First-principles data

[DFT-PBEsol] Ca2N (R-3m), wavelength: 1550, thickness: 10: reflectivity difference ΔR between polarisations at λ = 1550 nm = 71 points